{"formula": "HfZr2VN4", "sg": "P2/m", "case": "on the lattice of HfZr2TaN4", "xc": "r2SCAN meta-GGA", "net magnetic moment [μB per atom]": 0.23}